Computed values

With r2SCAN meta-GGA, we obtain for CsNa$_{3}$Hg (space group P2$_{1}$/m) a L* (CIELAB colour) of 89, an a* of -1, a b* coordinate in CIELAB colour space of -1 and a CIELAB chroma C* of 1.
Calculations on Mn$_{2}$NbSi (space group Fm$\bar{3}$m) with r2SCAN meta-GGA yield a number of electrons in occupied 3d states per Mn atom of 5.8, a normalized first moment of the occupied Mn 3d projected density of states about E$_{F}$ of -2.73 eV, a number of electrons in occupied 4d states per Nb atom of 4.5, a normalized first moment of the occupied Nb 4d projected density of states about E$_{F}$ of -2.89 eV, a number of electrons in occupied 3p states per Si atom of 3.2 and a normalized first moment of the occupied Si 3p projected density of states about E$_{F}$ of -4.22 eV.